Formula; System; Functional; Remark; Bond length O-Si [Å]; Bond length O-Hf (to the adsorbate) [Å]
low-cristobalite SiO2 (101) facet terminated by single silanols at 4.9/nm²; "surface O atom (bonded to Si, and to Hf of the adsorbate; 0.4 Å below the adsorbate-free surface's top heavy atom) beside the adsorbed product of the step Hf-O-H* + SiCl4 → Hf-O-SiCl3* + HCl (earlier: HfCl4 binds at O-H and loses Cl as HCl, then H2O replaces the grafted group's Cl with OH, releasing HCl (three times)), coverage 0.61 per nm²"; r2SCAN+rVV10; the product may have lower forms; 1.61; 1.93